Computed values

When the gas-phase dissociation Hf(NMe2)3(OSiH3) → Hf(NMe2)3 + SiH3O is calculated with B2GP-PLYP-D3(BJ)//ωB97X-D3(BJ) (remark: not checked against measurements), the bond dissociation energy D_0 is 6.32 eV.

When Ru_i in rock-salt lead monosulfide is calculated with r²SCAN+rVV10 with HSE06 band edges (remark: a lower state may be missing; a further charge may be stable; this method missed its lab check), the lowest charge state that is stable is 0.00 e.

We ran G₀W₀@r²SCAN + r²SCAN relaxation energies on Nb on Ta's site in ferroelectric LiTaO3 (R3c) (remark: less sure for a partly filled d or f shell; the host's gap is unsure; not converged with the cell's size; not checked against measurements) and found that its acceptor ionization energy (0/-1) is 5.24 eV.

We ran DFT-r2SCAN on Mg impurity at the hcp-Ru Σ13(31-40)[0001] STGB (A = 0.83 nm² per solute) (remark: only its sign was checked against measurements; the host has moments that may be an artifact) and found that its Rice-Wang ΔW_sep per solute, no solute migration to a better surface site after cleavage (< 0 embrittling) is -0.76 eV and its change in ideal work of separation per area, solute remaining where cleavage leaves it is -0.15 J m⁻².

When solid Co(C13H19N2)2 (C13H19N2 has SMILES CC(C)N=c1cccccc1[N-]C(C)C) (molecular crystal, space group P-1, 2 formula units per primitive cell) is calculated with rev-vdW-DF2, the mean r(Co–N) is 1.944 Å, the intermolecular d_min(C···H) is 2.68 Å, the closest intermolecular H···H contact is 2.13 Å and the closest intermolecular C···C contact is 3.46 Å.

We ran ωB97X-D3(BJ) on gaseous NbF4(NHtBu)⁺ (doublet, cation of: (tert-butylamido)tetrafluoroniobium) (remark: the ion is at best metastable) and found that its distance between the central Nb atom and a coordinating F atom is 1.810 Å, its Nb–N distance is 2.242 Å, its min ∠F-Nb-F is 95 °, its maximum F-Nb-F angle is 119 °, its minimum bond angle θ(F–Nb–N) is 81 ° and its ∠(F–Nb–N)_max is 176 °.

When gaseous TeH(NHtBu) (name: (tert-butylamido)hydridotellurium) is calculated with r²SCAN-D4//ωB97X-D3(BJ) (remark: not checked against measurements), the ionisation energy (vertical) is 8.15 eV, the adiabatic electron affinity EA_ad (anion fragments into a weakly bound complex) is 0.68 eV and the vertical photodetachment energy of the anion (loosely associated fragments) is 2.38 eV.

We ran DFT-HSE06 on the (Al_Zr + Cl_O) complex in monoclinic zirconium(IV) oxide (charge +1, spin 1/2, on the O site with 3 Zr at a mean 2.09 Å, about C1 symmetry, nucleus: Cl with 1 Al at 2.31 Å, 2 Zr at 2.52 to 2.55 Å and 1 O at 2.63 Å, part of the defect, 2.63 Å from the atom with the most spin) (remark: this charge is never the stable one; the isotropic part lacks core polarization; in a test radical the isotropic part was over 25% off the all-electron value) and found that its ³⁵Cl principal hyperfine coupling constant of smallest magnitude is 0.46 MHz, its ³⁵Cl A-tensor eigenvalue with the middle absolute value is 0.55 MHz and its largest-magnitude principal component of A(³⁵Cl) is 34.0 MHz.